Simulation summary

Q: What does r²SCAN with HSE06 band edges give for Si on As's site in zircon-type YAsO4 in I41/amd (in the growth that favours it most) (remark: further charges may be stable)?
A: The formation energy with Fermi level at valence band top (charge 0) is 1.29 eV and the formation energy with Fermi level at valence band top (charge -1) is 3.12 eV.

Task: estimate the HSE06 result for F_O in monoclinic BaBi2O4 in C2/m (4i position, fractional coordinates 0.34, 0, 0.58).
Answer: transition level above valence band (+1/-1) 3.33 eV and transition level below conduction band (+1/-1) 0.38 eV

Q: What does r²SCAN give for the dilute limit of Ir doping in silver subfluoride (Ag2F) (remark: it replaces Ag)?
A: The heat of solution at saturation is 2.46 eV, the change of volume is -1.2 Å³ per solute atom and the solute moment is 0.9 μB.

Q: What does r²SCAN with HSE06 band edges give for interstitial S in BiCu3S3 in P212121 (in the growth that favours it most) (remark: further charges may be stable)?
A: The formation energy with Fermi level in mid gap is 1.66 eV.